Calculated properties

[r²SCAN] BaF5Sc (C2/c): crystal density = 4.83 g/cc, signed distance to the hull of all other phases (positive above) = 32 meV/atom, energy of cohesion = 5.74 eV atom⁻¹
[r²SCAN] ClCu3I2 (C2/m): crystal density = 5.09 g/cc, signed distance to the hull of all other phases (positive above) = 36 meV/atom, energy of cohesion = 2.89 eV atom⁻¹